{"formula": "Rh2Ni3Y", "sg": "#65", "xc": "r²SCAN", "interband part of Im ε(ω) at a photon energy of 0.5 eV": 99, "interband part of Im ε(ω) at a photon energy of 0.75 eV": 75, "interband part of Im ε(ω) at a photon energy of 1 eV": 60, "interband part of Im ε(ω) at a photon energy of 1.25 eV": 38, "interband part of Im ε(ω) at a photon energy of 1.5 eV": 31, "interband part of Im ε(ω) at a photon energy of 2 eV": 25}
{"formula": "Tl3BiSc2Te6", "sg": "C2/m", "xc": "HSE", "calculated bandgap [eV]": 0.56}
{"formula": "In3AuSr3Ge2", "sg": "#189", "xc": "r²SCAN", "Ge 4s orbital occupancy per atom": 1.5, "occupied Ge 4s band center relative to the Fermi level [eV]": -8.07, "Ge 4p orbital occupancy per atom": 3.5, "occupied Ge 4p band center relative to the Fermi level [eV]": -1.83}
{"formula": "C10H4I2", "sg": "#14", "xc": "r2SCAN+rVV10", "calculated bandgap [eV]": 2.77}
{"formula": "SrCaMgSbAs", "sg": "Cmc21", "xc": "r2SCAN+rVV10", "average Sr Bader charge [e]": 1.44, "average Ca Bader charge [e]": 1.38, "average Mg Bader charge [e]": 1.54, "average Sb Bader charge [e]": -2.17, "average As Bader charge [e]": -2.18}
{"formula": "SnHfCuS4", "sg": "#74", "xc": "r²SCAN", "colour parameter L*": 62, "CIELAB a*": 6, "CIELAB b*": 2, "chroma in the CIE L*a*b* colour space": 7}
{"formula": "FeHfF6", "sg": "P-1", "xc": "HSE", "calculated bandgap [eV]": 4.22}
{"formula": "RuRb3H7", "sg": "#42", "xc": "r²SCAN", "electron m* (∥ b) [mₑ]": 0.44, "m_e*[001] [mₑ]": 1.5, "electron effective mass along the a axis [mₑ]": 2.0}
{"formula": "Zn6MoTi", "sg": "#123", "xc": "r²SCAN", "resistivity × MFP, worst axis [×10⁻¹⁶ Ω m²]": 28.0}
{"formula": "Pd14CuSn", "sg": "Amm2", "case": "119Sn Mössbauer spectrum", "xc": "r²SCAN", "δ(Sn) relative to CaSnO3 or SnO2 [mm/s]": 1.46, "Mössbauer quadrupole splitting of tin [mm/s]": -0.35, "electric field gradient (EFG) V_zz at tin nuclei [×10²¹ V/m²]": 3.82, "asymmetry parameter η of the Sn EFG tensor": 0.83}
{"formula": "Ti8SrS16", "sg": "#164", "xc": "r2SCAN+rVV10", "unscreened free-carrier plasma energy ħω_p [eV]": 2.06, "smallest eigenvalue of the unscreened plasma frequency tensor [eV]": 0.07, "lowest plasmon frequency [eV]": 0.66, "width of the transparent region above the plasmon frequency [eV]": 0.11, "opaque-surface solar absorptance α_sol [%]": 67, "VLT (10 nm film) [%]": 43}
{"formula": "ScK2HCl6", "sg": "#12", "xc": "r2SCAN+rVV10 shifted to the HSE06 gap", "optical absorption edge at 1 μm⁻¹ (direct transitions only) [eV]": 5.38, "calculated energy difference ΔE (absorption onset minus band gap) [eV]": 0.02, "optical absorption edge at 10 μm⁻¹ (direct transitions only) [eV]": 5.61, "direct-transition absorption coefficient α(589 nm) [per μm]": 0.00, "maximum theoretical PV efficiency for a 0.5-micrometer-thick absorber (direct absorption only) [%]": 0.0}